Zn₅RuSc (No. 123) by r2SCAN => bulk elastic modulus 94 GPa
Bi₄Ag₂Mg₂Sr₃ (No. 164) by PBEsol => bulk elastic modulus 40 GPa
ZrCo3Al2 (P4/mmm) by MACE-MPA-0 (machine-learned potential) => bulk elastic modulus 164 GPa
AlCo₂Mn (No. 123) by PET-OMat-S (machine-learned potential) => bulk elastic modulus 184 GPa
GeSi₅ (No. 155) by PET-OMat-S (machine-learned potential) => bulk elastic modulus 79 GPa
V₆Ti₂Zr (No. 12) by PBEsol => bulk elastic modulus 146 GPa
cadmium metastannate (CdSnO₃) (No. 167) by SevenNet-0+D3(BJ) (machine-learned potential) => bulk elastic modulus 165 GPa; vs experimental value: CdSnO3 (phase not stated): bulk modulus 185 GPa
Hg3ZnTe4 (R3m) by PBEsol => bulk elastic modulus 43 GPa
Pt₇Au₂ (No. 162) by PBEsol => bulk elastic modulus 260 GPa
C54 Al₂Ru by vdW-DF2 => bulk elastic modulus 147 GPa
CuMgSe₂ (No. 187) by PET-MAD-S 1.6 (machine-learned potential) => bulk elastic modulus 60 GPa
TaHf₂S₅Te (No. 156) by rVV10 => bulk elastic modulus 38 GPa